DFT results

Formula & Space group & Method & Shear modulus G [GPa] & E [GPa] \\
\hline
ScPt8 & I4/mmm & DFT-PBEsol & 99 & 262 \\